Computed values

CoMo$_2$ (#225), at 1.5 GPa by GGA-PBE => electronic DOS in a window of about ±0.2 eV centered on the Fermi energy 1.262 states/eV per atom
IrTiO$_4$ (#65), +1.8% shear, axes [010] and [100] by LAK => electronic DOS in a window of about ±0.2 eV centered on the Fermi energy 0.386 states/eV per atom
Ti2W5 (Fmmm), +1% uniaxial strain along [100] by r²SCAN => electronic DOS in a window of about ±0.2 eV centered on the Fermi energy 0.790 states/eV per atom
IrMoGe$_2$ (#4), under biaxial strain of -2.4% in the (001) plane by r²SCAN => electronic DOS in a window of about ±0.2 eV centered on the Fermi energy 0.552 states/eV per atom